Calculated properties

tetragonal lead indium iodide Pb2InI5 (I4/mcm); DFT-HSE06; theoretical smallest direct band-gap energy E_g,dir: 2.44 eV; theoretical band gap in the presence of spin-orbit coupling: 1.96 eV; theoretical SOC-corrected minimum direct gap: 2.03 eV
tetragonal intermetallic Fe14ZnAl (P4/mmm); DFT-r2SCAN; modulus of rigidity: 55.2 GPa; Young modulus: 149 GPa; Poisson's ratio: 0.35; crystallographic density D_x: 7.63 g/cm3; modulus of hydrostatic compression: 163 GPa; universal anisotropy: 5.6
Sc2Zn16In (R3m); DFT-r2SCAN; worst-axis ρ_0λ: 21.4 ×10⁻¹⁶ Ω m²
Ca4PBr5 (C2/m); r²SCAN+rVV10; stiffness matrix element C46: -2.0 GPa